Calculated properties

Se substituting for Si at the MoSi₂(001)/Si(110) interface (areal density 1.59 × 10¹⁴ cm⁻²) was studied in r²SCAN (remark: an idealized interface; this method failed its lab check), where its ΦBn equals 0.39 eV and its Schottky barrier height to p-type material, φBp equals 0.39 eV.
Within r2SCAN+rVV10 with HSE06 band edges, Ho(101̄0) on top of La₂TiO₅(010) (remark: this method failed a lab check: a barrier's change between two metals on one substrate; 4f levels left out) is found to have a Schottky barrier Φn of 0.59 eV and a Schottky barrier Φp of 4.51 eV.
Within r2SCAN with HSE06 band edges, Sr on SiGe(110) is found to have a Schottky barrier Φn of 0.67 eV and a Schottky barrier Φp of 0.36 eV.
SiGe(100) covered by AuCu was studied in r2SCAN with HSE06 band edges (remark: this method failed its lab check), where its Schottky barrier Φn equals 0.81 eV and its Schottky barrier Φp equals 0.23 eV.
Within r2SCAN+rVV10 with HSE06 band edges, Sn(101) on top of Dy₂O₃(110) (remark: this method failed a lab check: a barrier's change between two metals on one substrate; 4f levels left out) is found to have a Schottky barrier Φn of 1.68 eV and a Schottky barrier Φp of 3.81 eV.
3C-SiC(100) covered by Eu was studied in r2SCAN with HSE06 band edges (remark: this method failed its lab check), where its Schottky barrier Φn equals 0.58 eV and its Schottky barrier Φp equals 1.64 eV.
Si(110) covered by Er₃Si₅, with interfacial Te was studied in r2SCAN with HSE06 band edges (remark: this method failed its lab check; 4f levels left out), where its Schottky barrier Φn equals 0.36 eV and its Schottky barrier Φp equals 0.76 eV.
Nb₃B₄(001) on top of AlGaAs₂(112) [zincblende (110)] was studied in r2SCAN+rVV10 with HSE06 band edges (remark: this method failed a lab check: a barrier's change between two metals on one substrate), where its Schottky barrier Φn equals 1.04 eV and its Schottky barrier Φp equals 0.71 eV.
Within r2SCAN with HSE06 band edges, CuZn on GaN(0001) (remark: this method failed its lab check) is found to have a Schottky barrier Φn of 1.20 eV and a Schottky barrier Φp of 1.95 eV.
Within r2SCAN+rVV10 with HSE06 band edges, P42/mnm IrO2(100) on Pm-3m SrTiO3(110) (remark: this method failed a lab check: a barrier's change between two metals on one substrate) is found to have a Schottky barrier Φn of 1.01 eV and a Schottky barrier Φp of 2.33 eV.
P63/mmc Co(10-10) on P63/mmc MnTe(10-12) was studied in r2SCAN+rVV10 with HSE06 band edges (remark: this method failed a lab check: a barrier's change between two metals on one substrate), where its Schottky barrier Φn equals 0.69 eV and its Schottky barrier Φp equals 0.37 eV.
Within r2SCAN with HSE06 band edges, β-Ga₂O₃(010) covered by CaGe (remark: this method failed its lab check) is found to have a Schottky barrier Φn of -0.06 eV and a Schottky barrier Φp of 4.25 eV.
diamond(110) covered by ScAl₃ was studied in r2SCAN with HSE06 band edges (remark: this method failed its lab check), where its Schottky barrier Φn equals 4.42 eV and its Schottky barrier Φp equals 0.87 eV.
Within r2SCAN+rVV10 with HSE06 band edges, Pt(001) on YTaO4(010) (M′-fergusonite structure) is found to have a Schottky barrier Φn of 1.80 eV.
W on AlGaSb2(001) was studied in r2SCAN with HSE06 band edges (remark: this method failed a lab check: a barrier's change between two contacts on one III–V crystal; this method failed a lab check: a barrier's change between two nitrides or other such compounds on Si or Ge), where its Schottky barrier Φn equals 0.61 eV and its Schottky barrier Φp equals 0.24 eV.
Nb₃Se₄(101̄0) on top of KLaTe₂(101̄4) was studied in r2SCAN+rVV10 with HSE06 band edges (remark: this method failed a lab check: a barrier's change between two metals on one substrate), where its Schottky barrier Φn equals 0.76 eV and its Schottky barrier Φp equals 1.20 eV.
PtGe2 on Ge(111) was studied in r2SCAN with HSE06 band edges, where its Schottky barrier Φn equals 0.71 eV and its Schottky barrier Φp equals -0.06 eV.
Pm-3m TaIr3(100) on Fd-3m Co3O4(100) was studied in r2SCAN+rVV10 with HSE06 band edges (remark: this method failed a lab check: a barrier's change between two metals on one substrate), where its Schottky barrier Φn equals 1.55 eV and its Schottky barrier Φp equals 1.65 eV.
CoGe₂(201) on top of SiO₂(100) (P4₃2₁2) was studied in r2SCAN+rVV10 with HSE06 band edges (remark: this method failed a lab check: a barrier's change between two metals on one substrate), where its Schottky barrier Φn equals 3.73 eV and its Schottky barrier Φp equals 3.86 eV.
Within r2SCAN with HSE06 band edges, ZnO(0001) covered by IrO₂ (remark: this method failed its lab check) is found to have a Schottky barrier Φn of 1.64 eV and a Schottky barrier Φp of 0.86 eV.
Within r2SCAN with HSE06 band edges, MoIr3 on O-terminated diamond(001) (remark: this method failed its lab check) is found to have a Schottky barrier Φn of 3.32 eV and a Schottky barrier Φp of 1.97 eV.
Within r2SCAN+rVV10 with HSE06 band edges, Mo₂C(010) on top of InGaZnO₄(112̄0) (remark: this method failed a lab check: a barrier's change between two metals on one substrate) is found to have a Schottky barrier Φn of -0.19 eV and a Schottky barrier Φp of 3.17 eV.
CuAu(101) on Zr-terminated SrZrO₃(010) was studied in r2SCAN+rVV10 with HSE06 band edges, where its Schottky barrier Φn equals 2.40 eV.
Fddd TiSi2(010) on P63mc CdSe(10-10) was studied in r2SCAN+rVV10 with HSE06 band edges (remark: this method failed a lab check: a barrier's change between two metals on one substrate), where its Schottky barrier Φn equals 0.13 eV and its Schottky barrier Φp equals 1.33 eV.